* the gas-phase abstraction B(CH3)3 + Cl → B(CH2)(CH3)2 + HCl: transition-state theory with Eckart tunneling on ωB97M-V//ωB97X-D3(BJ) (remark: a lower saddle may exist; overstated, as the saddle lies below the reactants) log₁₀ of the rate coefficient in cm³ molecule⁻¹ s⁻¹ at 100 °C in the high-pressure limit -9.7, log₁₀ of the rate coefficient in cm³ molecule⁻¹ s⁻¹ at 200 °C in the high-pressure limit -10.0, log₁₀ of the rate coefficient in cm³ molecule⁻¹ s⁻¹ at 300 °C in the high-pressure limit -10.1, log₁₀ of the rate coefficient in cm³ molecule⁻¹ s⁻¹ at 400 °C in the high-pressure limit -10.2